Computed values

Hf(OiPr)4 adsorbed on Ru(0001), with a full layer of H in fcc hollows, non-dissociative adsorption, θ = 0.63 nm⁻²; rev-vdW-DF2 (remark: not checked against measurements; counts from the monomer, though the vapour can be largely dimers); adsorption energy (negative if bound): -1.03 eV
Si–O bond cleavage in Si(OH)$_3$-OSi(OH)$_3$ (a cluster model of SiO$_2$) by OH⁻ in aqueous solution, associative attack at 1 molar etchant, with 3 more water molecules included explicitly; r2SCAN-D4/SMD//B3LYP-D4 (remark: this method missed its lab check); Gibbs energy of the reactant complex relative to the separated reactants (25 °C): -37.5 kJ/mol; Gibbs energy of the first transition state relative to the separated reactants (Si-O forms and H transfer, 25 °C): 7.1 kJ/mol; Gibbs energy of the intermediate relative to the separated reactants (adduct, 25 °C): -5.0 kJ/mol; Gibbs energy of the second transition state relative to the separated reactants (Si-O breaks, 25 °C): 13.4 kJ/mol; Gibbs energy of the product complex relative to the separated reactants (25 °C): -27.4 kJ/mol
single W adatom on β-Si3N4(10-10) with 4.5 NH2 and 4.5 NH per nm², adsorbed without reacting with the surface; rev-vdW-DF2 (remark: the same calculation in r2SCAN+rVV10 missed its lab check; may include a change of the surface itself; rests on an intact structure that is metastable against reacting with the surface); binding energy against the free atom (positive if bound): 1.22 eV
Si–Lu pair (neutral atoms, isolated), lowest electronic state located, positive if the negative end points away from Lu; scalar-relativistic r2SCAN; dipole moment (0.25 Å apart): 0.75 D; dipole moment (0.3 Å apart): -0.89 D; dipole moment (0.35 Å apart): 1.81 D; dipole moment (0.4 Å apart): 1.27 D; dipole moment (0.45 Å apart): 0.10 D; dipole moment (0.5 Å apart): -0.45 D
baddeleyite-type HfO$_2$, Au atom occupying a Hf lattice site ($\mathrm{Au_{Hf}}$), charge +2, spin 1/2, about C1 symmetry, nucleus: O with 3 Hf at 2.06 to 2.11 Å, 2.59 Å from the atom with the most spin; hybrid DFT (HSE06); net p spin on the atom (in its PAW sphere): 0.085 electrons
hexafluoroacetylacetone (enol) adsorbed on bare rutile TiO2(110), non-dissociative adsorption, θ = 0.87 nm⁻²; rev-vdW-DF2//r2SCAN+rVV10 (remark: not checked against measurements; depends on the slab's thickness; at best metastable, as a reacted form is lower in r2SCAN+rVV10); adsorption energy (negative if bound): -1.30 eV
AlN(0001) with 75% of the surface Al atoms bearing NH$_2$ and 25% bearing NH$_3$, reaction AcOH → C2H3O2* + H* (AcOH = acetic acid), surface cell area 1.00 nm²; r2SCAN+rVV10 (remark: the polar slab has an unscreened field); H-N distance at the transition state (a bond that the reaction forms): 1.44 Å; O-H distance at the transition state (a bond that the reaction breaks): 1.11 Å; lower bound on the transition state's imaginary frequency: 108 cm-1; zero-point correction to the transition-state energy (relative to the separated reactants): -0.02 eV
ordered Hf$_{0.5}$Zr$_{0.5}$O$_2$ (space group Pc, no. 7), O-O pair ($\mathrm{O_{i}}$–$\mathrm{O_{i}}$), polar orthorhombic phase, alternating Hf/Zr (001) layers, charge state +1, S = 1/2, approximately C1 symmetry; DD-PBE0 on HSE06 geometries (remark: this charge is never the stable one); net spin on all the Hf atoms: -0.01 electrons; net spin on all the O atoms: 1.01 electrons; net spin on all the Zr atoms: -0.01 electrons
In-Ga-Zn oxide (amorphous, 5:1:3 metal atomic ratio), In atom (with a share of the trapped electrons; neighbours O at 2.17, 2.21, 2.30, 2.34 and 2.39 Å; nearest metal Zn at 3.11 Å; 2.78 Å from the defect) at interstitial H (charge -1; as a hydroxyl; nearest metals Zn at 2.4 Å, In at 2.6 Å, In at 2.7 Å, In at 2.7 Å and In at 2.8 Å); DFT (r2SCAN) (remark: such values missed their lab check, which had only other elements; a learned potential made the glass; it may ionize in a larger cell; metals trap two of the electrons, and in HSE06 such forms are almost never as stable as charge +1); quadrupole coupling C_Q of ¹¹⁵In: -209 MHz; field-gradient asymmetry η: 0.40
an isolated pair of neutral Cu and Zr atoms, lowest electronic state found, spin-unrestricted; scalar-relativistic MP2 (remark: unlike r2SCAN's); net number of unpaired spins (0.6 Å apart): 3
thermal ALD of Rh on Rh(211) from RhCp(CO)2, then H2, doses: 10 Pa for 2 s then 100 Pa for 10 s, with 5 s purges; a mean-field microkinetic model on r2SCAN+rVV10//rev-vdW-DF2 (worse than guessing on published processes) (remark: this model missed its lab check; every site acts as a step edge in the model; the precursor already loosens a ligand as it lands; the model has no sink for the precursor's carbon, so any that stays limits growth; no sign that the precursor is stable; the slab's lower magnetic state isn't used); highest temperature of the ALD window (scanned from 50 to 400 °C): 400 °C
a free-standing (110) film of 10 cation layers cut from rock salt (Fm-3m) MgO, 2×2 cell, with 5 H2O taken up on each face per 50 Å² cell; LDA on r2SCAN+rVV10 geometries (remark: not checked against measurements; some molecules are loosely bound and turn easily; sensitive to the arrangement of H); magnitude of the difference between its faces' vacuum levels: 0.00 eV
In-Ga-Zn oxide (amorphous, 2:2:1 metal atomic ratio), O atom (neighbours Zn at 1.91 Å (which has 4 O), Zn at 1.98 Å (3 O), In at 2.11 Å (6 O)), undefected host, quenched structure no. 3, broadening width 1 eV, energies corrected to reproduce the experimental peak in ZnO; LAK with a full core hole on r2SCAN geometries (remark: such values missed their lab check; a learned potential made the glass); onset of the O K-edge absorption (where the cross-section reaches 0.25 Mb): 531.18 eV; centroid of the O K-edge absorption (over 528 to 548 eV): 538.29 eV; peak energy of the O K-edge absorption (1st of 3 peaks): 533.4 eV; peak energy of the O K-edge absorption (2nd of 3 peaks): 536.7 eV; peak energy of the O K-edge absorption (3rd of 3 peaks): 544.1 eV
α-quartz SiO$_2$ (space group P3$_2$21, no. 154), Re atom occupying a Si lattice site ($\mathrm{Re_{Si}}$), net spin moment: 4 μB for charge -1, 3 μB for charge -2, metastable defect configuration for charge -2; hybrid DFT (HSE06) (remark: the spin is unsure; one vibration describes it poorly; such barriers missed their lab check, and real ones can be far lower); classical capture barrier from the configuration-coordinate curves (electron capture at charge -1): 0.27 eV
Y-substituted rutile TiO$_2$ (8-f.u. supercell, 2 Y_Ti, 1 oxygen vacancy), pseudomorphic (110) film on IrO$_2$, lowest-energy arrangement identified, monoclinic Cm, parent rutile axes, a ≤ b; DFT-PBEsol (remark: not checked against measurements; the rutile cell is partly reconstructed; functionals disagree on how polar it is; for one orientation of the dopants; the cell is polar, so this may be a frozen ferroelectric's response; undoped rutile TiO2 comes out much too soft; includes local shifts around the defects); ionic polarization from formal charges: 2.1 μC/cm²
pristine Mo(110), O atom (bonded to 3 Mo of the surface) of the adsorbed product of the step OMe* → O* + CH3* (earlier: OMe is adsorbed alone), surface concentration Γ = 0.89 nm⁻²; r2SCAN on r2SCAN+rVV10 geometries (remark: the product may have lower forms); Bader charge of O (ground state): -1.12 e; Bader charge of O (with the core hole, counting its charge): -0.77 e; adsorbate's gain of Bader electrons with the core hole (which overstates the charge transfer): 0.66
surface decomposition of CH$_2$OH* to CHOH* + H* on the Si termination of tetragonal-phase MoSi$_2$(112); harmonic transition-state theory on r2SCAN+rVV10//rev-vdW-DF2 (remark: the same calculation in rev-vdW-DF2 missed its lab check on barriers; the barrier may be too low, as DFT didn't follow the whole path); log10 of the forward rate constant in s⁻¹ (200 °C): -1.5; log10 of the forward rate constant in s⁻¹ (300 °C): 0.9; log10 of the forward rate constant in s⁻¹ (400 °C): 2.7
4H-SiC, Ti diffusing interstitially, path: the lowest for long-range travel within one plane, charge +2; DFT (r2SCAN) (remark: the supercell may bias an open shell's anisotropy; not checked against measurements); slope of the migration barrier with tensile biaxial strain in the (001) plane: 113 meV/%; slope of the migration barrier with tensile strain under uniaxial stress along [100] (minimum over orientations): 10 meV/%; slope of the migration barrier with tensile strain under uniaxial stress along [100] (maximum over orientations): 94 meV/%
homonuclear pair of neutral iridium atoms in isolation, most stable electronic state found, E = 0 for the dissociated atoms; scalar-relativistic Hartree-Fock (remark: not checked against measurements; lacks spin-orbit coupling, which matters here); interaction energy (1.8 Å apart): 7.056 eV; interaction energy (2 Å apart): 1.965 eV; interaction energy (2.2 Å apart): 0.236 eV
F–Ta pair (neutral atoms, isolated), interaction energy as a fraction of the bare internuclear repulsion, lowest state identified; scalar-relativistic r2SCAN (remark: not checked against measurements); screening function (0.5 Å apart): 0.0503; screening function (0.6 Å apart): 0.0327; screening function (0.7 Å apart): 0.0211
bare W(110), ordered monolayer of the sulfonic acid C12H26O3S (R-SO3H → RSO3* + ½ H2, R = dodecyl), 4.72 molecules per nm², 1 per cell; rev-vdW-DF2; number of gauche bonds in the tails: 0 per cell; mean number of bonds to the surface: 3 per molecule; mean bond length from the molecule's O to the surface's W: 2.24 Å
Zr-substituted Pca2₁ HfO$_2$, 50% of cation sites, σ = 0, single SQS configuration, Hf$_{16}$Zr$_{16}$O$_{64}$; DFT-PBEsol; calculated band gap (counting any defect levels): 4.03 eV
wurtzite GaN (space group P6$_3$mc, no. 186), W interstitial ($\mathrm{W_{i}}$), in the most stable geometry along its diffusion pathway; DFT (r2SCAN) (remark: the supercell may bias an open shell's anisotropy; not checked against measurements); lowest principal value of the elastic dipole (positive if it expands the crystal) (charge +3, Fermi level at the valence band top): 18.4 eV; middle principal value of the elastic dipole (positive if it expands the crystal) (charge +3, Fermi level at the valence band top): 31.1 eV; highest principal value of the elastic dipole (positive if it expands the crystal) (charge +3, Fermi level at the valence band top): 31.8 eV
hexagonal La$_2$O$_3$, Mg interstitial ($\mathrm{Mg_{i}}$); hybrid DFT (HSE06) (remark: this charge state isn't settled); distance from the Mg atom to its nearest neighbour, O (charge +2): 2.21 Å; distance from the Mg atom to its nearest neighbour, O (charge 0): 1.97 Å